Simulation summary

Task: estimate the LC-ωPBE-D3(BJ)/SMD//B3LYP-D4 with no outer waters result for the reaction [LaF₃(H₂O)₅] + F⁻ ⇌ [LaF₄(H₂O)₃]⁻ + 2 H₂O in aqueous solution (remark: the same calculation in ωB97M-V/SMD missed its lab check; the method's mean absolute error on like measurements is 8.8 log units).
Answer: log10 of the association constant at 25 °C 11.5